Computed values

Within GGA-PBE, MgAu2In (#225) is found to have a volume of 19 Å³ per atom. Within derived from the RPA on formation and cohesion (on PBEsol's orbitals), Be2NbN3 (#9) is found to have a formation energy per N atom by the RPA of -1.94 eV. Be2CrF7 (#74) was studied in r2SCAN+U, where its lowest optical vibration at Γ equals 71 cm⁻¹ and its highest vibration at Γ, without the longitudinal shift equals 952 cm⁻¹. RbTiF4 (Imma) was studied in r²SCAN, where its magnetic moment equals 0.0 μB per atom. Within r2SCAN+U, LiAgMn2O5 (C2/m) (remark: the magnetic order is undecided) is found to have a magnetic moment of 0.7 μB per atom. Within r²SCAN, NiCoMn2Te4 (#1) is found to have a formation energy of -0.3 eV per atom. CoNi2Pt (#139) (transition: Curie) was studied in PBE force theorem, where its Curie-Weiss temperature by the force theorem equals 1003 K, its magnon bandwidth by the force theorem equals 168 meV and its spin-wave stiffness by the force theorem equals 716 meV Å². Within GGA-PBE, Ag2Sr9As2S7 (#166) is found to have a volume of 27 Å³ per atom.